Simulation summary

Task: estimate the PET-OMat-S (machine-learned potential) result for MoNb4HfN6 in No. 146.
Answer: shear modulus (VRH average) 172.3 GPa, VRH-averaged elastic modulus E 437.7 GPa, elastic stiffness constant C11 531.1 GPa, elastic stiffness constant C12 215.1 GPa, elastic stiffness constant C13 196.7 GPa and elastic stiffness constant C33 581.8 GPa

When undoped MoZnO4 (wolframite, P2/c) is measured, the band gap is 3.22 eV.
Q: What does HSE06 give for tungsten replacing molybdenum in MoZnO4 in No. 13 (1 of 4 replaced)?
A: The computed width of the largest electronic gap close to EF is 3.689 eV and the computed ε(lowest unoccupied) − ε(highest occupied) is 3.689 eV.

Q: What does PBEsol give for the (001) surface of PbO2 in C2/m (8.4 Å film)?
A: The electron affinity (EA) is 7.17 eV.

Q: What does HSE06 give for a neutral zirconium antisite on the gold site in AgAuZr2 in No. 99 (relative to the pure elements, supercell of 32 atoms) (remark: doubtful: it includes the strain energy of another functional's geometry)?
A: The ΔEf is 2.62 eV.